Calculated properties

| Crystal | Symmetry | Theory | Remark | Maximum zone-center phonon frequency (no LO-TO splitting) [cm-1] |
|---|---|---|---|---|
| rhombohedral CoIrGeSi3 | #160 | DFT (PBEsol) | without LO-TO splitting | 362 |
| tetragonal Fe4Pd3Ni | #139 | SevenNet-l3i5 (machine-learned potential) | without LO-TO splitting | 317 |
| Pd4AuAgSn4 | Pm | MACE-MPA-0 (machine-learned potential) | without LO-TO splitting | 183 |
| tetragonal Hf7Mo | #123 | DFT (PBEsol) | without LO-TO splitting | 168 |